When LaVOTe2 (space group C2/m) is calculated with r²SCAN, the μ0M is 0.22 T and the P(EF) is 79 %. We ran r²SCAN on cubic B6 Fe2 Ni21 (space group Fm-3m) and found that its μ0M is 0.47 T and its P(EF) is -33 %. When trigonal Al2 Am1 O8 Si2 (space group P-3c1) is calculated with r²SCAN, the μ0M is 0.45 T. When orthorhombic Eu3 O6 Ti1 (space group Cmc2_1) is calculated with r²SCAN, the μ0M is 1.49 T and the P(EF) is 100 %. We ran r²SCAN on V12CrSi3 (space group Pmmm) and found that its μ0M is 0.055 T and its P(EF) is -14 %. We ran r²SCAN+U on orthorhombic As1 O6 V2 (space group P2_12_12_1) and found that its μ0M is 0.35 T. When monoclinic Co1 Cr3 Na4 O8 (space group C2/m) is calculated with r²SCAN+U, the μ0M is 0.22 T. When C14 Laves phase ThMn2 is calculated with r²SCAN, the μ0M is 0.029 T and the P(EF) is -1 %. When Sc5In2Al (space group I4/mmm) is calculated with r²SCAN, the μ0M is 0.23 T and the P(EF) is 30 %. When tetragonal Ge1 La2 P3 Rh4 (space group P-4m2) is calculated with r²SCAN, the μ0M is 0.047 T and the P(EF) is 24 %. When tetragonal Mn2 Sc1 Sn2 (space group I4/mmm) is calculated with r²SCAN, the μ0M is 0.84 T and the P(EF) is -45 %. When Cd2Fe2O7 (space group Fd-3m) is calculated with r²SCAN+U, the μ0M is 0.59 T. We ran r²SCAN+U on cubic In2 O7 V2 (space group Fd-3m) and found that its μ0M is 0.20 T. We ran r²SCAN on orthorhombic Co5 Pd1 Ti6 (space group Immm) and found that its μ0M is 0.37 T and its P(EF) is 34 %. When monoclinic AmO2(H2AsO4)2·H2O (space group C2/c) is calculated with r²SCAN+rVV10, the μ0M is 0.17 T. We ran r²SCAN on monoclinic Ga1 Ni1 Sc4 (space group C2/c) and found that its μ0M is 0.18 T and its P(EF) is 0.0 %. When orthorhombic Ga2 Pd1 Sr3 (space group Pnma) is calculated with r²SCAN, the μ0M is 0.014 T and the P(EF) is 2 %. When tetragonal Ba1 Cs1 Np1 O4 (space group I4mm) is calculated with r²SCAN+U, the μ0M is 0.17 T. We ran r²SCAN on monoclinic Ba2 O6 Pa1 Pu1 (space group P2_1/c) and found that its μ0M is 0.34 T. We ran r²SCAN on monoclinic Fe1 La6 Pd2 (space group P2_1/c) and found that its μ0M is 0.046 T and its P(EF) is 6 %. When rhombohedral Ac1 B4 O12 V3 (space group R3) is calculated with r²SCAN+U, the μ0M is 0.33 T. We ran r²SCAN+U on elpasolite (NH4)2NaCrF6 and found that its μ0M is 0.23 T. When monoclinic Cr1 Cs3 Sc2 Te6 (space group C2/m) is calculated with r²SCAN+rVV10, the μ0M is 0.085 T. When Np(BH4)3 (space group Fm-3c) is calculated with r²SCAN, the μ0M is 0.26 T.